Nd3Si6N11 (P4bm), B substituting for Si by r2SCAN, against HSE06's band edges (remark: 4f levels left out) → B acceptor level above the valence band maximum 0.70 eV, depth of the defect's deepest level from the nearer band edge 0.70 eV